First-principles data

| crystal | symmetry | system | theory | remark | result |
|---|---|---|---|---|---|
| sodium iron arsenide | P4/nmm, #129 | [001] axis strained uniaxially by -1% | GGA-PBE | doubtful | lowest q = 0 optical phonon frequency ν$_{opt}$ (minus sign if imaginary) 139.6 1/cm |
| GeSiO$_{4}$ | P$\bar{4}$2$_{1}$m, #113 | in the SnSiO$_{4}$ lattice | GGA-PBE | doubtful | direction-averaged optical dielectric constant 4.895; directionally averaged long-wavelength refractive index 2.212 |